First-principles data

interstitial H near the interface of nitrided SiO₂ on 4H-SiC(11-20), within amorphous SiO₂, 2.1 Å off interface 1, attached to 1 N in charge state q = +1, to 1 Si in charge state q = -1 / TASK (remark: one site in one model; its depth differs with its charge; the same calculation in HSE06 missed its lab check) / ε(+1/-1) − E_VBM, 4H-SiC 2.28 eV